Computed values

Task: estimate the r2SCANh, of the electrons alone, at long wavelengths result for rhombohedral PbNb2O6 (R3m).
Answer: refractive index anisotropy (Δn) 0.002 and refractive index n 2.279
Experiment gives it a refractive index of 2.485 (changbaiite (trigonal), at 589 nm, along c).

Task: estimate the r2SCAN+rVV10 result for hexagonal Li₂Ir (P6/mmm).
Answer: shear modulus G 41 GPa and modulus of elasticity 107 GPa